Simulation summary

Compound, Symmetry, System, Method, Result
V2STe3, P-3m1, on the lattice of Mo2STe3, rev-vdW-DF2, magnetic moment per atom 0.24 μB per atom
GeTe, -, 2D sheet, HSE06, EA 3.27 eV
TaWS4 (tantalum tungsten sulfide), -, "2D sheet, both in-plane lattice constants changed by +1.5%", PET-MAD-S 1.6 (machine-learned potential), lowest optical-branch frequency at the BZ center (negative for an imaginary mode) 109.5 cm⁻¹
ordered W0.5Mo0.5Ge0.5Si1.5, No. 6, +1% (001) biaxial strain, PET-MAD-S 1.6 (machine-learned potential), cell volume per atom 14.0 Å3/atom
BeCd3O4 (beryllium cadmium oxide), No. 121, -, WC, ΔH_f -1.44 eV per atom
Ag2PdPbO4 (silver palladium lead oxide), No. 119, at a pressure of 4.5 GPa, PBE, DOS near E_F (about ±0.2 eV) 0.457 states/eV per atom
Sn2SiC, No. 8, -, PBEsol, DOS near E_F (about ±0.2 eV) 0.194 states/eV per atom
Sc3Ga2AlN6 (scandium gallium aluminum nitride), No. 156, +1.5% (0001) biaxial strain, WC, calculated band-gap energy 2.30 eV